DFT results

Crystal  Symmetry  Case  Theory  Remark  Result
CrSbS3  Pnma  (001) surface, 6.3 Å film  HSE06  -  valence band maximum below the vacuum level 5.72 eV
W4MoS6Te4  Cm  freestanding sheet, 1 ML  MS0  doubtful  EA 3.52 eV